DFT results

| compound | system | functional | remark | result |
|---|---|---|---|---|
| a-In-Zn-O (cation ratio In:Zn = 2:1) | O atom (bonded to 1 In and 3 Zn at 2.00 to 2.18 Å), sample 8, generated by quenching, no defect introduced | r2SCAN meta-GGA | such values missed their lab check; a learned potential made the glass | oxygen-17 quadrupolar coupling C_Q 2.47 MHz; quadrupolar asymmetry 0.33 |
| β-Si$_3$N$_4$(0001) terminated with 6.0 NH$_2$ and 6.0 NH groups per nm² | reaction N-SiHCl2* + NH2 → N-SiCl2* + NH3 (hydrogen abstraction by a radical; following N-H* + SiHCl3 → N-SiHCl2* + HCl; the grafted Si is bonded to one NH of the surface), simulation cell of area 1.50 nm² | r²SCAN+rVV10 | not checked against measurements | energy of reaction ΔE$_r$ (reactants and products both separated) -0.83 eV; pre-desorption reaction energy E$_{rxn}$ (vs. separated reactants) -1.07 eV; energy of desorption of the volatile reaction product 0.25 eV |
| monoclinic Ga$_2$O$_3$ | Re-on-Ga substitution (Re$_{\mathrm{Ga}}$), at the Ga site with 4 O neighbors (average distance 1.84 Å), spin moment 0 μB in the +4 charge state and 1 μB in the +3 charge state, with the +3 charge state in a metastable structure | HISS | the host also self-traps holes; such values missed their lab check | vertical photoionization energy for hole emission from charge state +4 3.16 eV |
| the reaction Hf(NH2)Cp2Cl2* → Hf(NH2)Cp2Cl* + Cl* on Hf/N-terminated HfN(100) | - | RPBE//rev-vdW-DF2 | an adsorbate's ring lies on the surface, and has nearly left its metal | reaction barrier measured from the adsorbed reactant 0.57 eV |
| a-In-Zn-O (cation ratio In:Zn = 1:5) | O atom (of a hydroxyl; neighbours Zn at 2.03 Å (which has 4 O), Zn at 2.04 Å (4 O), In at 2.42 Å (6 O); H at 1.001 Å; 1.0 Å from the defect) at interstitial H (charge -1; as a hydroxyl; nearest metals Zn at 2.4 Å, Zn at 2.4 Å, In at 2.6 Å, Zn at 2.7 Å and In at 2.9 Å) | r2SCAN meta-GGA | not checked against measurements; a learned potential made the glass; it may ionize in a larger cell; metals trap two of the electrons, and in HSE06 such forms are almost never as stable as charge +1; without the cell's charged background, about 0.2 eV higher per unit of positive charge; with the core hole its sign may differ | O 1s XPS binding energy shift (initial-state approximation) referenced to the mean of all O sites in the defect-free film 0.41 eV; O 1s binding energy shift in the initial-state approximation, relative to the same atom without the defect 1.06 eV |
| reaction Pt(CH3)3(Cp)* → Pt(CH3)3* + (Cp)* on Si-terminated PtSi(011) (axes b < a < c) precovered with 3.8 CH3 per nm² | A = 1.58 nm² | harmonic transition-state theory on RPBE//rev-vdW-DF2 | the barrier may be too high, as the path starts above the reactants' lowest state; the saddle has no imaginary mode on a rigid slab; may be too fast, as any rise to the separated fragments isn't counted; further bonds break past the saddle; the reactant is unbound in this method, so this means little | log10(k$_f$/s⁻¹) at 200 °C -1.6; log10(k$_f$/s⁻¹) at 300 °C 0.9; log10(k$_f$/s⁻¹) at 400 °C 2.7 |
| O interstitial near the amorphous Al$_2$O$_3$/amorphous SiO$_2$ interface | in a-Al$_2$O$_3$, 2.6 Å from interface 1, bonded to 1 Al + 1 Si for q = +1 and 1 Al + 1 Si for q = -2 | HSE06 hybrid DFT | one site in one model; a metastable level; the glass itself may hold the carrier; includes a wider rearrangement of the stack; the defect moves or rebonds away from this site; not converged with the cell's size; its depth differs with its charge; this method missed its lab check | thermodynamic charge-state transition energy (0/-1) measured from the valence band top of amorphous Al$_2$O$_3$ 0.86 eV; (0/-1) charge transition level below the CBM of amorphous Al$_2$O$_3$ 4.57 eV; thermodynamic charge-state transition energy (0/-1) measured from the valence band top of amorphous SiO$_2$ 1.38 eV; (0/-1) charge transition level below the CBM of amorphous SiO$_2$ 6.09 eV |
| Hf$_{0.5}$Zr$_{0.5}$O$_2$ + 12.5 at.% Al (cation basis), orthorhombic Pbca, antipolar, with 3.12% of O sites empty to balance the dopant charge | in-plane lattice fixed to the polar phase's (001) plane at -2% biaxial strain, most stable orientation of this phase, one Hf$_{14}$Zr$_{14}$Al$_4$O$_{62}$ special quasirandom structure | r²SCAN+rVV10 | - | mean net Bader charge of Al 2.59 e; mean net Bader charge of Hf 2.72 e; mean net Bader charge of Zr 2.68 e; mean net Bader charge of O -1.39 e |
| Al(CH$_3$)$_3$ + Si$_2$Cl$_6$ → Al(SiCl$_3$)(CH$_3$)$_2$ + SiCl$_3$CH$_3$ (silylation, gas phase) | - | transition-state theory with Eckart tunneling on ωB97M-V//ωB97X-D3(BJ) | not checked against measurements | log10 k at 100 °C (high-pressure limit, k in cm³ molecule⁻¹ s⁻¹) -28.7; log10 k at 200 °C (high-pressure limit, k in cm³ molecule⁻¹ s⁻¹) -25.9; log10 k at 300 °C (high-pressure limit, k in cm³ molecule⁻¹ s⁻¹) -24.0; log10 k at 400 °C (high-pressure limit, k in cm³ molecule⁻¹ s⁻¹) -22.7 |
| clean NiAl(110) | ordered monolayer of the alcohol C8H18O (R-OH → RO* + ½ H2, R = octyl), 4.33 molecules/nm², 1 per cell | r²SCAN+rVV10 on rev-vdW-DF2 geometries | this kind of calculation missed its lab check; such changes were mostly too negative | work function change upon coating -2.02 eV |
| pristine InAs(110) surface | etch step *InBr2 + Br2(g) → *InBr2-Br + Br (on 1 As), where Br is shared with In (Br2 splitting its Br-Br bond; once the site has reacted with 2 Br2), cell area 1.57 nm² | rev-vdW-DF2//r²SCAN+rVV10 | not checked against measurements | reaction energy from the separated reactants to the product -2.73 eV |
| ZnSe | selenium vacancies, 1E20 defects/cc, defect charge +2, free-carrier scattering off | HSE06 (partly with r²SCAN force constants) + T-matrix and Boltzmann transport | the same calculation in r2SCAN missed its lab check on dopants that give free carriers; the defect's scattering is probably a little low; a lower structure may have been missed; this charge state may not be the stable one | average rate of phonon scattering by defects at 0.5 THz 0.44 ns⁻¹; average rate of phonon scattering by defects at 1 THz 10 ns⁻¹; average rate of phonon scattering by defects at 1.5 THz 77 ns⁻¹; average rate of phonon scattering by defects at 2 THz 95 ns⁻¹; average rate of phonon scattering by defects at 3 THz 110 ns⁻¹ |